Simulation summary

We ran r2SCAN+U on MnCrAsO6 [#102] and found that its magnetic moment per atom is 0.00 μB/atom.
We ran r2SCAN+rVV10 on TlCuHfTe3 (thallium copper hafnium telluride) [#65] and found that its calculated VBM–CBM gap is 0.00 eV.
When lithium pertechnetate [#227] is calculated with a learned potential, Reuss's bound at 300 K, on a structure that the potential relaxed and DFT didn't, the bulk modulus in the Reuss approximation at 300 K computed with a machine-learned force field is 38.8 GPa.
When Ni8Sn intermetallic [#139] (double counting: fixed, kelvin: 600) is calculated with PBEsol+DMFT at 600 K with a fixed double counting, paramagnetic, the band gap of the paramagnetic state from DMFT is 0.0 eV, the DMFT mass renormalization is 1.9, the coefficient of the T-linear electronic heat capacity per formula unit in DMFT is 78.3 mJ/(mol K²), the largest long-lived local moment along one axis in paramagnetic DMFT is 0.2 μ_B and the largest DMFT instantaneous on-site magnetic moment (z component) is 1.02 μ_B.
When CsRbTeS2 [#31] is calculated with r2SCAN+rVV10, the ΔE_f is -0.99 eV per atom.
When beryllium [#62] is calculated with r²SCAN, the compression modulus is 121 GPa. In experiments on Be (P63/mmc), the bulk modulus is 114.3 GPa (single crystal, 300 K, Reuss value from measured single-crystal elastic constants).
We ran r²SCAN on BaMnZnP2 (barium manganese zinc phosphide) [#119] and found that its largest site-resolved magnetic moment is 3.78 μ_B, its magnetisation μ_0M is 0.00 T and its ferromagnetic stabilization energy relative to the lowest competing magnetic order is -264 meV per magnetic atom.
When beta-indium(III) iodate is calculated with r2SCAN+rVV10, the volumetric mass density is 5.54 g cm⁻³, the decomposition energy (negative if stable) is -33 meV atom⁻¹ and the cohesive energy (E_coh) is 3.17 eV per atom.
When YAg3Cl6 (yttrium silver chloride) [#148] is calculated with r2SCAN+rVV10, the volumetric mass density is 4.22 g cm⁻³, the decomposition energy (negative if stable) is 24 meV atom⁻¹ and the cohesive energy (E_coh) is 3.63 eV per atom.
When Mn4AsF5 [#5] is calculated with r2SCAN+U, the magnetic moment per atom is 0.00 μB/atom.
We ran r²SCAN on GdYSc4Al4 intermetallic [#118] and found that its magnetic moment per atom is 0.00 μB/atom.
We ran r²SCAN on NaNbTe2 (sodium niobium telluride) [#194] and found that its calculated VBM–CBM gap is 0.62 eV.
When BaReO3 (barium rhenium oxide) [#221] is calculated with HSE, the calculated VBM–CBM gap is 2.53 eV.
When bismuth orthosilicate [#217] is calculated with GGA-PBE, the magnetic moment per atom is 0.00 μB/atom.
We ran r2SCAN+rVV10 on Fe(CN)2 [#136] and found that its magnetic moment per atom is 0.00 μB/atom.
We ran r²SCAN on ditungsten trinitride [#115] and found that its average volume per atom is 9.7 Å3/atom.